InGaZnO4 quenched into the amorphous state at 270 K ps⁻¹, O atom (bonded to 2 Ga and 1 Zn; 3.91 Å from the defect) at an O vacancy (charge +2; the missing O was bonded to 2 Ga and 1 Zn; nearest metals Ga at 2.1 Å, Ga at 2.7 Å, Zn at 2.7 Å, Ga at 3.4 Å and Zn at 3.9 Å) | r2SCAN meta-GGA (remark: not checked against measurements; a learned potential made the glass; without the cell's charged background, about 0.2 eV higher per unit of positive charge; with the core hole its sign may differ) | initial-state oxygen 1s core-electron binding energy minus its mean value in the film without defects 0.14 eV | defect-induced initial-state shift in the O 1s binding energy of the same atom 0.51 eV
isolated neutral F–Ta diatomic system, lowest-energy state found, zero impact parameter, as a function of c.m. collision energy | scalar-relativistic Hartree-Fock (remark: not checked against measurements) | distance of closest approach r0 at E = 300 eV 0.694 angstrom | distance of closest approach r0 at E = 1000 eV 0.4926 angstrom | distance of closest approach r0 at E = 3000 eV 0.3367 angstrom
Pca2₁ HfO2 with 6.25% Al on cation sites, compensated by vacancies on 1.56% of O sites, film orientation (001), +1% biaxial strain, Hf30Al2O63 simulation cell, one quasi-random structure | r2SCAN+rVV10 (remark: not checked against measurements) | mean static dielectric constant at fixed strain 23.2 | κ along the surface normal of the film (static, fixed strain) 25.4 | average ion-clamped dielectric constant ε∞ 4.62 | static relative permittivity εr along the long axis a at constant strain 19.2 | constant-strain static dielectric constant, b-axis component 25.1 | static dielectric constant parallel to the polarization axis c at constant strain 25.4
AlAs, P substituting for Al (P_Al) | r2SCAN meta-GGA | unpaired electron count at charge +2 0.0 | unpaired electron count at charge +1 1 | unpaired electron count at charge 0 0.0 | unpaired electron count at charge -1 1 | m_loc(P), q = +1, PAW-sphere projection 0.12 μB | m_loc(P), q = -1, PAW-sphere projection 0.22 μB
Si–Si bond cleavage by water in the Si cluster model Si(OH)3-SiH3 in the aqueous phase, neat H₂O, associative path, 3 added explicit H₂O | DLPNO-CCSD(T)/CBS//B3LYP-D4 plus ωB97M-V/SMD solvation (remark: this method missed its lab check; the change with temperature is unreliable) | log₁₀(k_TST/s⁻¹) per bond (pure H₂O, 80 °C) -5.1 | log₁₀(k_TST/s⁻¹) per bond (pure H₂O, 160 °C) -3.4
the reaction cyclo[CH2CH2CH2CH2CH2CH2]* → cyclo[CH2CH2CH2CH2CH2CH]* + H* on Ru(0001) | r2SCAN+rVV10//rev-vdW-DF2 (remark: the same calculation in rev-vdW-DF2 missed its lab check) | Ea from the adsorbed reactant 0.65 eV | ETS − E(gas-phase reactant) -0.25 eV
BiCl(g) + e⁻ → Bi(g) + Cl⁻(g) | r2SCAN-D4//ωB97X-D3(BJ) (remark: not checked against measurements) | minimum energy thermochemically required for the reaction at 0 K -0.42 eV
gaseous SnF3(NH2)⁺, doublet, cation of: amidotrifluorotin | ωB97X-D3(BJ) | Hirshfeld atomic charge of Sn 1.09 e | Hirshfeld charge per F atom -0.20 e | stockholder (Hirshfeld) charge on the amido ligand 0.49 e | spin population (Hirshfeld) of the tin atom 0.04 | Hirshfeld atomic spin population of each F 0.00 | net spin population on the amido moiety in the Hirshfeld scheme 0.96
MoO(OH)Cl2* + H* → MoOCl2* + H2O* on the Mo/N-terminated β-Mo2N(001) surface | rev-vdW-DF2 (remark: this method puts whole depositions too far uphill) | energy change of the surface reaction, each species adsorbed on its own 1.53 eV
aqueous cleavage of the Si-Si bond of SiF-Si at a corner of a ten-atom cage cut from silicon and capped with H, as on a (111) face (a cluster model of silicon) by water, neat H₂O, associative path, 3 added explicit H₂O | ωB97M-V/C-PCM//B3LYP-D4 (remark: this method missed its lab check; the change with temperature is unreliable; a lower path may exist) | log₁₀(k_TST/s⁻¹) per bond (pure H₂O, 80 °C) -5.2 | log₁₀(k_TST/s⁻¹) per bond (pure H₂O, 160 °C) -3.3
amorphous HfO2, reaction Hf-O + NH3 → Hf-NH2 + H-O of one molecule with one Hf-O bond, at one 1.92 Å bond picked for a low transition state and for a low product, with the attacked Hf bonded to 7 O, and the leaving O to 2 Hf at an angle of 113° to the bond | r2SCAN+rVV10 (remark: barely checked against measurements; a learned potential made the glass; other bonds change too; probably about 0.2 eV too low, to judge by coupled cluster on molecules; the search is unsure in glasses with a metal; the attacked bond doesn't fully break) | ETS (vs. free gas + empty glass) 0.02 eV
HF adsorbed at the bare (110) facet of GaAs, intact molecule, surface coverage 0.74 nm^-2 | HSE06-D3//r2SCAN+rVV10 (remark: the same calculation in r2SCAN+rVV10 missed its lab check) | ΔE_ads (negative means binding) -0.49 eV
bixbyite In2O3 in Ia-3, N on O's site next to interstitial H, charge 0, C1 symmetry, local vibrational mode: the 2nd highest of 4, a bend or wag of H across its bond to N | PBEsol at r2SCAN's lattice | harmonic vibrational frequency 981 cm^-1
Pca2₁ ZrO2 with 3.12% Sr on cation sites, compensated by vacancies on 1.56% of O sites, (111) epitaxial film, biaxial strain of 0%, alloy modelled by one Zr31SrO63 SQS, spatially uniform switching via a tetragonal structure | HSE06 on r2SCAN+rVV10 geometries (remark: not checked against measurements) | ΔEsw (switching barrier) 36.0 meV per formula unit
ZrO2 in the polar orthorhombic Pca2_1 structure with La replacing 12.5% and Ti replacing 6.25% of the cations, charge-balanced by vacancies on 3.12% of the O sites, σ = 0, single SQS configuration, Zr26La4Ti2O62 | HSE06 hybrid DFT (remark: not checked against measurements; the polar phase is strongly distorted) | average ion-clamped dielectric constant ε∞ 4.63
gaseous LuS, name: lutetium monosulfide | ωB97M-V//ωB97X-D3(BJ) | ΔE for cation relaxation from the neutral equilibrium structure -0.02 eV | negative-ion energy change on relaxing from the neutral's geometry -0.08 eV
P-doped Σ9 (221)[1-10] symmetric tilt grain boundary in bcc Mo, one impurity atom per 0.89 nm² | DFT (PBEsol) (remark: only its sign in r2SCAN was checked against measurements) | change in ideal work of separation per segregant atom, Rice-Wang thermodynamic model, segregant at its most favourable site on either fracture surface (negative if embrittling) -0.53 eV
clean Pt(111), reaction Ru(tmm)(CO)3 → Ru(tmm)(CO)2* + CO* (Ru(tmm)(CO)3 = tricarbonyl(trimethylenemethane)ruthenium) at a full inhibitor layer of aniline (bound by aniline → aniline*; 1.8 per nm²), lateral cell area: 1.67 nm² | optB88-vdW//r2SCAN+rVV10 (remark: not checked against measurements; the inhibitors move aside, over an unknown barrier) | final-state energy with products adsorbed, relative to reactants at infinite separation -2.21 eV
Nb2B3 in Cmcm, #63 | optB88-vdW//rev-vdW-DF2 (remark: not checked against measurements) | formation energy per atom -0.73 eV per atom
the gas-phase dissociative electron attachment e⁻ + InH2(hmds) → InH(hmds) + H⁻, hmds: bis(trimethylsilyl)amido | r2SCAN-D4//ωB97X-D3(BJ) (remark: not checked against measurements) | minimum energy thermochemically required for the reaction at 0 K 2.14 eV
adsorbate-free Si(001)-(2x1), band of the twist of SiH2 bonded to two Ge (one mode per cell) at the reacting site after the step SiH2(g) → SiH2* (at the two atoms of one dimer (bare Ge and bare Ge)), lateral cell size 2.4 nm² | DFT (PBEsol) (remark: the product may have lower forms) | harmonic frequency 518 cm^-1
Si0.5Ge0.5(100)-(2×1), with one H on each dimer atom, surface Si atom (bonded to H, Si and Ge, and to F of the adsorbate; level with the adsorbate-free surface's top heavy atom) beside reacted NF3 (split into F2N (on Ge) and F (on Si)), coverage 0.82 per nm² | r2SCAN+rVV10 (remark: one random arrangement of the alloy; other products may be lower) | r(Si-H) 1.49 angstrom | Si-Si bond distance 2.35 angstrom | r(Si-Ge) 2.38 angstrom | silicon–fluorine bond distance to the adsorbate 1.61 angstrom
prereaction complex for WF6(g) + Si(NH2)4(g) → W(NH2)F5(g) + SiF(NH2)3(g), singlet; second reactant: a molecular model of an amino group; surface modeled: silicon nitride | ωB97X-D3(BJ) | distance between the W and F atoms whose bond is broken in the reaction 1.88 angstrom | MBO of the W–F bond that breaks in the reaction 0.95 | distance between the Si and N atoms whose bond is broken in the reaction 1.82 angstrom | MBO of the Si–N bond that breaks in the reaction 0.87 | r_W–N (bond formed during the reaction) 2.25 angstrom | Mayer bond index of the W-N bond that the reaction creates 0.59
clean Si0.75Ge0.25(001)-(2×1) at the in-plane lattice constant of Si (−1.0% strain), reaction Si2H6(g) → Si2H5* + H* (dissociative adsorption; Si2H5 goes to the Ge atom and H to the Si atom) at the two atoms of one dimer (bare Si and bare Ge), 2.36 nm² slab cell | r2SCAN+rVV10 (remark: this method missed its lab check on barriers; one random arrangement of the alloy) | activation barrier from the adsorbed state 0.28 eV | transition-state energy relative to the separated reactants -0.36 eV | barrier for the reverse reaction 1.80 eV | effective energy barrier (largest climb from any state to any later state on the path) 0.28 eV
W(110) whose terrace holds 5.3 Cl atoms per nm², etch step *WO2 + *Cl → WO2Cl(g) (the W is an adatom, and takes Cl from the terrace), lateral cell area of 1.13 nm² | r2SCAN+rVV10 | zero-point-energy contribution to the activation barrier -0.02 eV
amorphous In-Zn oxide (In:Zn = 1:1), In atom (neighbours O at 2.07, 2.10, 2.13, 2.18 and 2.29 Å; nearest metal In at 3.13 Å; 2.34 Å from the defect) at an O vacancy (charge +2; the missing O was bonded to 4 In; nearest metals In at 1.8 Å, In at 2.3 Å, In at 2.7 Å, In at 2.7 Å and In at 3.4 Å) | LAK ΔSCF on r2SCAN geometries (remark: not checked against measurements; a learned potential made the glass; the structure isn't a minimum in HSE06; includes a lasting rearrangement of the glass; without the cell's charged background, about 0.2 eV higher per unit of positive charge) | EB(In 3d) − ⟨EB(In 3d, defect-free film)⟩ -0.03 eV
the third intermediate in the aqueous cleavage of the Si-N bond of Si(OSiH3)2(NH2)-NHSiH3 (a cluster model of silicon oxynitride) by water (helped by H3PO4), 3 further explicit waters, etchant at 1 mol/L, associative path; at this point: adduct | ωB97M-V/SMD//B3LYP-D4 | Wiberg index of the scissile Si–N bond to the leaving group 0.47 | net atomic charge of the silicon centre from intrinsic atomic orbitals 1.78 e | IAO charge on the leaving N -0.93 e
PF3* → PF2* + F* on Ni/Si-terminated NiSi(111) | rev-vdW-DF2 | P–F distance in the transition state, breaking bond 1.96 angstrom | abs(ν_imag) at the TS, rigid slab 176 cm^-1 | q_Bader(ads) at the TS -0.40 e | change in forward activation energy on including zero-point energy -0.05 eV
aqueous cleavage of the Al-N bond of [Al(OH)3-NH2]⁻ (a cluster model of AlN in an alkali) by F⁻, 3 added explicit waters, c(etchant) = 1 mol/L, via initial addition of the new group to the metal | ωB97M-V/SMD//B3LYP-D4 (remark: this method missed its lab check; continuum solvation is poor at so high a charge; the metal has fewer neighbors than in many solids, so may react far more easily than its film; the metal may hold too few waters; ωB97M-V's barriers on metals are below measured ones) | Gibbs energy of activation at 25 °C taken as the largest increase from the reactants or any preceding minimum 38.7 kJ/mol | log10 of the reaction rate per bond in 1/s from the Eyring equation at 25 °C with 1 M etchant 6.0
SiO2 on Si(110) (model 2), Si dangling bond (backed by three Si, a centre of the Pb family) (charge +1; 1.5 Å into the Si from the interface; nearest its centre are Si at 0.0 Å, Si at 2.3 Å and Si at 2.4 Å) in a stack | PBEsol on HSE06 geometries (remark: atoms' shifts narrowly missed their lab check; one small model of the interface) | initial-state ΔBE(Si 2p) due to the defect (single atom, higher ΔBE of 2 site types 3.9 Å from defect center) 0.36 eV | initial-state contribution to the defect-induced O 1s binding-energy shift of an atom 3.9 Å from the defect's center 0.25 eV | initial-state contribution to the defect-induced Si 2p binding-energy shift of an atom 4.1 Å from the defect's center 0.30 eV | defect-induced ΔEB(Si 2p) (initial state, averaged over 2 atoms 4.2 Å from the defect center) 0.29 eV
aqueous SiH2(OH)-Ge(SiH3)3 + HF2⁻ reaction (Si–Ge cleavage, SiGe cluster model), associative pathway, 3 additional explicit waters, etchant concentration 1 mol/L | LC-ωPBE-D3(BJ)/SMD//B3LYP-D4 (remark: this method missed its lab check; rough, as its top isn't a saddle; ωB97M-V's barriers for Ge and SiGe are far above those from measured etch rates) | Gibbs energy of activation at 25 °C taken as the largest increase from the reactants or any preceding minimum 62.9 kJ/mol | log10 of the reaction rate per bond in 1/s from the Eyring equation at 25 °C with 1 M etchant 1.8
electron-impact fragmentation of Ir(CO)2(NO) gas into the anion Ir(CO)(NO)⁻ and the cation CO⁺ | ωB97M-V//ωB97X-D3(BJ) (remark: not checked against measurements; spin-contaminated) | minimum energy thermochemically required for the reaction at 0 K 14.30 eV